With PBEsol, we obtain for Pt3W [P4/mmm, no. 123] a density of states within about 0.2 eV of the Fermi level of 0.675 states/eV per atom, a mean Fermi velocity of 5.883 10⁵ m/s, a shear modulus (Hill average) of 116.0 GPa, a Young's modulus (Hill average) of 308.1 GPa, an elastic constant C11 of 514.5 GPa and an elastic constant C12 of 147.3 GPa.